Simulation summary

According to HSE, a N-for-O substitution in rutile O2Sn (space group P42/mnm, no. 136) (net spin 1 μB at charge 0 and 0 μB at charge -1) (remark: such values missed their lab check) has an emission width at 0 K (hole capture at charge -1) of 0.51 eV.

At the DD-r2SCAN level, a Si–vacancy defect pair (Si_C–V_C) in cubic diamond (C) (net spin 1 μB at charge +1 and 2 μB at charge 0) (remark: such values missed their lab check) shows an emission width at 0 K (electron capture at charge +1) of 0.19 eV.

At the HSE level, C on O's site in MgO (space group Fm-3m) (net spin 1 μB at charge +5 and 0 μB at charge +4) (remark: it has rearranged away from the named sites; one charge is never the lowest (negative U); an unsure charge correction; such values missed their lab check) shows an emission width at 0 K (electron capture at charge +5) of 0.86 eV.

According to DD-r2SCAN, C on O's site in HfZrO4 (space group Pc) (on the O site with 2 Hf + 2 Zr neighbours at a mean 2.19 Å, net spin 0 μB at charge +4 and 1 μB at charge +3, in a metastable form at charge +4) (remark: it has rearranged away from the named sites; the host also self-traps holes; such values missed their lab check) has an emission width at 0 K (hole capture at charge +3) of 0.59 eV.

At the DD-r2SCAN level, Al on Si's site next to interstitial Ni in diamond cubic Si (space group Fd-3m) (net spin 1 μB at charge 0 and 0 μB at charge -1) (remark: such values missed their lab check) shows an emission width at 0 K (electron capture at charge 0) of 0.07 eV and an emission width at 0 K (hole capture at charge -1) of 0.08 eV.

At the HISS level, a W-for-Hf substitution in o-HfO2 (space group Pca21, no. 29) (net spin 0 μB at charge +2 and 1 μB at charge +1) (remark: such values missed their lab check) shows an emission width at 0 K (electron capture at charge +2) of 0.55 eV and an emission width at 0 K (hole capture at charge +1) of 0.53 eV.

At the HSE level, a Ga–vacancy defect pair (Ga_As–V_As) in AsGa (net spin 0 μB at charge +1 and 1 μB at charge 0, in a metastable form at charge 0) (remark: such values missed their lab check) shows an emission width at 0 K (hole capture at charge 0) of 0.10 eV.

According to DD-r2SCAN, a Li–Mg defect pair (Li_Ga–Mg_Ga) in GaN (net spin 1 μB at charge -2 and 0 μB at charge -3) (remark: the pair isn't bound at some charges; such values missed their lab check) has an emission width at 0 K (electron capture at charge -2) of 0.48 eV and an emission width at 0 K (hole capture at charge -3) of 0.43 eV.